First-principles data

## V_O near the SiO2/polar-face 4H-SiC interface (model 4), 3.3 Å into the amorphous SiO2 from interface 1, the Si face, (0001), of 4H-SiC against SiO2, total charge 0, reaction: Si-Si + a free H atom → Si• + H-Si, or a bridge of H
RPBE results
remark: one path at one site in one model; may include a change elsewhere in the stack; a doubtful saddle; no saddle lies above both ends; not checked against measurements
ETS − E(neutral site) − E(free H atom): 0.14 eV